Simulation summary

| crystal | space group | case | method | result |
|---|---|---|---|---|
| MgB2C2 | No. 58 | - | r2SCAN meta-GGA | maximum first-shell Mg–neighbour separation r_max 2.445 Å |
| MgAgSe2O6 | C2/m | +2.4% uniaxial strain along [100] | r2SCAN meta-GGA | maximum first-shell Mg–neighbour separation r_max 2.142 Å; strain averaged over the two transverse directions -0.460 % |
| MgGa2Se2Te2 | No. 5 | biaxial ε_∥ = +2%, (100) plane | r2SCAN meta-GGA | maximum first-shell Mg–neighbour separation r_max 2.816 Å; strain component in the direction normal to (100) -1.978 % |
| MgZnO2 | No. 59 | biaxial ε_∥ = +3%, (100) plane | r2SCAN meta-GGA | maximum first-shell Mg–neighbour separation r_max 2.180 Å; strain component in the direction normal to (100) -1.726 % |
| magnesium metasilicate post-perovskite | No. 63 | - | r2SCAN meta-GGA | maximum first-shell Mg–neighbour separation r_max 2.282 Å |
| magnesium pyrovanadate | No. 2 | [100] axis strained uniaxially by +1.6% | r2SCAN meta-GGA | maximum first-shell Mg–neighbour separation r_max 2.308 Å; strain averaged over the two transverse directions -0.601 % |
| Mg3Y6Al2In | No. 71 | - | r2SCAN meta-GGA | maximum first-shell Mg–neighbour separation r_max 3.233 Å |
| Co2RhNi3Mg6 | Immm | -1% biaxial strain in the (001) plane | r2SCAN meta-GGA | maximum first-shell Mg–neighbour separation r_max 2.635 Å; strain component in the direction normal to (001) 0.568 % |
| Mg2ZnO3 | No. 71 | [001] axis strained uniaxially by -0.8% | r2SCAN meta-GGA | maximum first-shell Mg–neighbour separation r_max 2.117 Å; strain averaged over the two transverse directions 0.185 % |
| MgZrCo | Cmcm | - | r2SCAN meta-GGA | maximum first-shell Mg–neighbour separation r_max 2.601 Å |
| CaMg3Se4 | No. 8 | [010] axis strained uniaxially by -3.6% | r2SCAN meta-GGA | maximum first-shell Mg–neighbour separation r_max 2.660 Å; strain averaged over the two transverse directions 1.222 % |
| BaMg2O3 | No. 71 | under 8 GPa | r2SCAN meta-GGA | maximum first-shell Mg–neighbour separation r_max 2.066 Å; volumetric strain -5.851 % |
| Mg2CdHgZn2Te6 | No. 3 | biaxial ε_∥ = -2.4%, (001) plane | HSE06 hybrid DFT | maximum first-shell Mg–neighbour separation r_max 2.796 Å; strain component in the direction normal to (001) 2.249 % |
| Ba6Sr2MgCa3 | No. 44 | [100] axis strained uniaxially by +0.75% | r2SCAN meta-GGA | maximum first-shell Mg–neighbour separation r_max 4.037 Å; strain averaged over the two transverse directions -0.176 % |
| Mg3Zn3S2Te3Se | No. 8 | [010] axis strained uniaxially by +2% | r2SCAN meta-GGA | maximum first-shell Mg–neighbour separation r_max 2.788 Å; strain averaged over the two transverse directions -0.630 % |
| magnesium orthogermanate | No. 74 | [001] axis strained uniaxially by +1% | HSE06 hybrid DFT | maximum first-shell Mg–neighbour separation r_max 2.143 Å; strain averaged over the two transverse directions -0.252 % |
| Ba2MgCd3Ge4 | No. 21 | biaxial ε_∥ = -0.5%, (001) plane | r2SCAN meta-GGA | maximum first-shell Mg–neighbour separation r_max 2.760 Å; strain component in the direction normal to (001) 0.407 % |
| Mg2ZnCdPt2O8 | No. 44 | [010] axis strained uniaxially by -1% | r2SCAN meta-GGA | maximum first-shell Mg–neighbour separation r_max 2.141 Å; strain averaged over the two transverse directions 0.366 % |
| MgHgSn2As3P | No. 1 | biaxial ε_∥ = +2.25%, (001) plane | r2SCAN meta-GGA | maximum first-shell Mg–neighbour separation r_max 2.650 Å; strain component in the direction normal to (001) -2.679 % |
| Mg3Zn2O5 | No. 12 | biaxial ε_∥ = +0.75%, (010) plane | HSE06 hybrid DFT | maximum first-shell Mg–neighbour separation r_max 2.131 Å; strain component in the direction normal to (010) -0.418 % |
| MgCdSSe | No. 25 | biaxial ε_∥ = +1.6%, (010) plane | r2SCAN meta-GGA | maximum first-shell Mg–neighbour separation r_max 2.568 Å; strain component in the direction normal to (010) -1.459 % |
| MgPb2I6 | No. 12 | [010] axis strained uniaxially by -3% | r2SCAN+D3(BJ) | maximum first-shell Mg–neighbour separation r_max 2.962 Å; strain averaged over the two transverse directions 0.834 % |
| MgCd2ZnSO3 | Pm | +1.6% uniaxial strain along [010] | HSE06 hybrid DFT | maximum first-shell Mg–neighbour separation r_max 2.091 Å; strain averaged over the two transverse directions -0.548 % |
| Mg3ZnO4 | No. 25 | under 8 GPa | r2SCAN meta-GGA | maximum first-shell Mg–neighbour separation r_max 2.076 Å; volumetric strain -4.826 % |
| Mg2HgZnTe4 | Pmm2 | +0.8% biaxial strain in the (100) plane | r2SCAN meta-GGA | maximum first-shell Mg–neighbour separation r_max 2.810 Å; strain component in the direction normal to (100) -0.659 % |
| Mg2Cd2HgSeTe4 | No. 8 | biaxial ε_∥ = -1%, (010) plane | HSE06 hybrid DFT | maximum first-shell Mg–neighbour separation r_max 2.793 Å; strain component in the direction normal to (010) 0.921 % |
| MgCd2Te3 | No. 36 | [001] axis strained uniaxially by -0.75% | r2SCAN meta-GGA | maximum first-shell Mg–neighbour separation r_max 2.795 Å; strain averaged over the two transverse directions 0.220 % |
| Mg3MoP4 | No. 31 | [100] axis strained uniaxially by +0.5% | HSE06 hybrid DFT | maximum first-shell Mg–neighbour separation r_max 2.593 Å; strain averaged over the two transverse directions -0.199 % |
| MgMnPt2 | Pmmm | +0.75% uniaxial strain along [110] | r2SCAN meta-GGA | maximum first-shell Mg–neighbour separation r_max 2.959 Å; strain averaged over the two transverse directions -0.253 % |
| Mg6IrRh2Cu3 | C2/m | at 3 GPa | r2SCAN meta-GGA | maximum first-shell Mg–neighbour separation r_max 3.132 Å; volumetric strain -2.611 % |
| Mg3Hf3NiPd5 | No. 35 | - | r2SCAN meta-GGA | maximum first-shell Mg–neighbour separation r_max 3.322 Å |